{"formula": "cubic Y2O3", "case": "complex formed by the H interstitial and the H interstitial, charge -1, spin 1/2, about C3 symmetry, nucleus: H with 4 Y at 2.31 Å and 6 O at 2.54 to 2.59 Å, part of the defect, 4.17 Å from the atom with the most spin", "xc": "DD-PBE0 on HSE06 geometries", "remark": "this charge is never the stable one", "isotropic ¹H hyperfine coupling a [MHz]": 0.53, "axial ¹H hyperfine coupling b (A∥ = a + 2b) [MHz]": 0.86, "net spin on the atom (in its Voronoi cell) [electrons]": 0.000}